PBEsol predicts that V$_{3}$NbC$_{4}$ in Cmmm has a calculated band gap of 0.0 eV.

r2SCAN predicts that ordered W$_{0.5}$Mo$_{0.5}$N in P6$_{3}$/mmc (under biaxial strain of +3% in the (0001) plane) has a lattice constant a of 2.938 Å, a lattice constant c of 11.30 Å, a density of 12.10 g/cm³, a mean distance to the nearest neighbour of 2.184 Å, a shortest distance from W to its first shell of neighbours of 2.159 Å and a longest distance from W to its first shell of neighbours of 2.159 Å.

PBE predicts that ordered AgTa$_{0.5}$Nb$_{0.5}$O$_{3}$ in R3 (under biaxial strain of +2% in the (11$\bar{2}$0) plane) has a volume of 13 Å³/atom.

PBEsol gives Nb$_{3}$MoO$_{6}$ in R3 a formation energy of -2.2 eV/atom.

PBE predicts that Yb$_{2}$SO in P4/mmm (remark: doubtful) has a shear modulus (Hill average) of 62.67 GPa, a Young's modulus (Hill average) of 148.2 GPa, an elastic constant C11 of 159.2 GPa, an elastic constant C12 of 50.84 GPa, an elastic constant C13 of 22.98 GPa and an elastic constant C33 of 187.3 GPa.

PBEsol predicts that NbWMoSi$_{6}$ in I4mm has a density of states within about 0.2 eV of the Fermi level of 0.220 states/eV per atom.

LAK gives MnS2 in Pa-3 a density of states within about 0.4 eV of the Fermi level of 0.293 states/eV per atom, a spin polarisation near the Fermi level of -97.63 % and a largest spin moment on one atom of 1.188 μB. Measurements on MnS2 (pyrite, Pa-3) find an ordered moment of 5 μB (for Mn).

MACE-MPA-0 (machine-learned potential) predicts that MoPb$_{2}$ in P6$_{2}$22 has a volume of 23 Å³/atom.